Calculated properties

PBEsol on r2SCAN geometries predicts that germanium interstitial in amorphous TiSi (relaxed from the largest voids, site-averaged) (remark: not checked against measurements; a learned potential made the glass) has a dissolution energy relative to bulk Ge of 0.37 eV. DD-PBE0 on r2SCAN geometries gives molybdenum interstitial in amorphous Zr2Al2O7 (total charge +5, EF halfway between the band edges, sample mean over cells with the metal at each cell's lowest-energy site) (remark: not checked against measurements; a learned potential made the glass) a dissolution energy with respect to a free Mo atom of -4.60 eV. PBEsol on r2SCAN geometries predicts that iridium interstitial in amorphous W50Si20N30 (relaxed from the largest voids, site-averaged) (remark: not checked against measurements; a learned potential made the glass) has a dissolution energy relative to bulk Ir of 0.20 eV. r²SCAN predicts that Ga(Mo) in molybdenum monocarbide (MoC) in P-6m2 (remark: not checked against measurements) has a heat of solution of gallium (references: bulk Ga and bulk Mo) of 4.26 eV. RPBE on rescaled r2SCAN geometries gives Br bound to the Rh vacancy in rhodium aluminide (RhAl) in Pm-3m (Br coordination: 8 Al + 6 Rh, vacancy E_f included, Br ref.: HBr with H2 evolved, Rh ref.: pure element) (remark: not checked against measurements) a dissolution energy neglecting zero-point vibrations of 6.25 eV and a ZPE-corrected solution energy (ZPE from r2SCAN) of 6.25 eV. optB86b-vdW on r2SCAN geometries predicts that W(Si) in nickel disilicide (NiSi2) in Fm-3m (Δμi ≤ 0 and vacancy E_f ≥ 0 as the only bounds on the rich limits, no limits from other compounds) (remark: not checked against measurements) has a heat of solution of bulk tungsten at the Ni-rich limit of 1.15 eV and a heat of solution of bulk tungsten at the Si-rich limit of 1.64 eV. PBEsol on r2SCAN geometries gives Cr(Ti) in dititanium nitride (Ti2N) in P42/mnm (Δμi ≤ 0 and vacancy E_f ≥ 0 as the only bounds on the rich limits, no limits from other compounds) (remark: not checked against measurements) a heat of solution of bulk chromium at the Ti-rich limit of 1.54 eV and a heat of solution of bulk chromium at the N-rich limit of -0.67 eV. RPBE on r2SCAN geometries predicts that Li(Mo) in Mo3Al intermetallic in Pm-3n (remark: not checked against measurements) has a heat of solution of lithium (references: bulk Li and bulk Mo) of 1.69 eV. PBEsol on rescaled r2SCAN geometries predicts that C(i) in Ni2Al3 intermetallic in P-3m1 (lowest-energy site, diamond reference for C) (remark: not checked against measurements) has a dissolution energy neglecting zero-point vibrations of 2.88 eV. PBE0-D3(BJ) on r2SCAN+rVV10 geometries predicts that one triplet O2 molecule in Si-rich hydrogenated amorphous silicon nitride (a-SiN:H, 13 at.% H, Si52N56H16 supercell) (most stable site in a single supercell, center 2.16 Å from the nearest unperturbed host atom, shortest guest–host distance d(O–H) = 2.08 Å) (remark: not checked against measurements; the glass is a bond-switching model; the search can miss sites where the gas takes an electron or reacts) has an E(host + dissolved gas) − E(host) − E(free gas) of 0.06 eV. r²SCAN predicts that I(i) in IrAl intermetallic in Pm-3m (minimum-energy I site, neighbors: 2 Al and 4 Ir, Al dislodged from host lattice sites, HI precursor giving off H2) (remark: not checked against measurements; the real crystal is probably full of vacancies, unlike this ideal one; the small cell strains the interstitial, raising its energy) has a dissolution energy neglecting zero-point vibrations of 14.45 eV and a zero-point-corrected energy of solution ΔE_sol of 14.48 eV. PBEsol on r2SCAN geometries gives Rh(Nb) in niobium(III) nitride (NbN) in P-6m2 (Δμi ≤ 0 and vacancy E_f ≥ 0 as the only bounds on the rich limits, no limits from other compounds) (remark: not checked against measurements) a heat of solution of bulk rhodium at the Nb-rich limit of 3.71 eV and a heat of solution of bulk rhodium at the N-rich limit of 1.05 eV. r²SCAN predicts that vanadium substituting for Al in gold dialuminide (AuAl2) in Fm-3m (Δμi ≤ 0 and vacancy E_f ≥ 0 as the only bounds on the rich limits, no limits from other compounds) (remark: not checked against measurements) has a heat of solution of bulk vanadium at the Au-rich limit of 0.64 eV and a heat of solution of bulk vanadium at the Al-rich limit of 1.36 eV. r2SCAN+rVV10 on r2SCAN geometries predicts that densified glassy SiO2 with a single Co interstitial (total charge +2, EF halfway between the band edges, sample mean over cells with the metal at each cell's lowest-energy site) (remark: not checked against measurements; the glass is a bond-switching model) has a dissolution energy relative to bulk Co of 3.27 eV and a dissolution energy with respect to a free Co atom of -1.62 eV. r²SCAN predicts that platinum interstitial in amorphous Si2N2O (in the 0 charge state, mean over the most stable site of each cell) (remark: not checked against measurements; a learned potential made the glass; the guest binds to a flaw of the glass in some cells) has a dissolution energy relative to bulk Pt of 1.42 eV and a dissolution energy with respect to a free Pt atom of -4.25 eV. optB86b-vdW on r2SCAN geometries gives Mn(Si) in trimolybdenum silicide (Mo3Si) in Pm-3n (Δμi ≤ 0 and vacancy E_f ≥ 0 as the only bounds on the rich limits, no limits from other compounds) (remark: not checked against measurements) a heat of solution of bulk manganese at the Mo-rich limit of 0.30 eV and a heat of solution of bulk manganese at the Si-rich limit of 1.52 eV. PBEsol on r2SCAN geometries predicts that Cu(Rh) in rhodium monosilicide (RhSi) in Pnma (remark: not checked against measurements) has a heat of solution of copper (references: bulk Cu and bulk Rh) of 1.64 eV. r2SCAN+rVV10 on rescaled r2SCAN geometries predicts that Ar bound to the Al vacancy in OsAl intermetallic in Pm-3m (Ar coordinated by 7 Al + 4 Os, with an Os_Al antisite, including the vacancy formation energy, μ_Ar from Ar gas, μ_Al of elemental Al) (remark: not checked against measurements) has a dissolution energy neglecting zero-point vibrations of 9.32 eV and a ZPE-corrected solution energy (ZPE from r2SCAN) of 9.35 eV. r²SCAN gives yttrium interstitial in amorphous TaB2 (relaxed from the largest voids, site-averaged) (remark: not checked against measurements; a learned potential made the glass) a dissolution energy relative to bulk Y of 0.84 eV. r²SCAN predicts that P bound to the Hf vacancy in hafnium(III) nitride (HfN) in Fm-3m (relative to the defect-free crystal, P adjacent to 1 N, PH3 as P source and H2 as by-product, pure Hf as reservoir for the removed Hf) (remark: not checked against measurements) has a dissolution energy neglecting zero-point vibrations of 5.10 eV and a zero-point-corrected energy of solution ΔE_sol of 4.92 eV. DD-PBE0 on r2SCAN geometries gives an interstitial Co atom in organosilicate glass (SiCOH) with one methyl per three Si atoms (total charge -1, EF halfway between the band edges, sample mean over cells with the metal at each cell's lowest-energy site) (remark: not checked against measurements; the glass is a bond-switching model) a dissolution energy with respect to a free Co atom of 2.82 eV. RPBE on r2SCAN geometries predicts that Y(Ru) in RuTi intermetallic in Pm-3m (Δμi ≤ 0 and vacancy E_f ≥ 0 as the only bounds on the rich limits, no limits from other compounds) (remark: not checked against measurements; may not be converged with the cell's size) has a heat of solution of bulk yttrium at the Ru-rich limit of 4.22 eV and a heat of solution of bulk yttrium at the Ti-rich limit of 2.74 eV. PBEsol on r2SCAN geometries gives Si(i) in divanadium nitride (V2N) in P-31m (remark: not checked against measurements) a dissolution energy of Si, referenced to bulk Si of 4.03 eV. PBEsol on r2SCAN geometries gives interstitially incorporated Ir in H-containing amorphous SiOCN (11% H) (total charge -1, EF halfway between the band edges, sample mean over cells with the metal at each cell's lowest-energy site) (remark: not checked against measurements; the glass is a bond-switching model) a dissolution energy relative to bulk Ir of 3.09 eV and a dissolution energy with respect to a free Ir atom of -5.28 eV.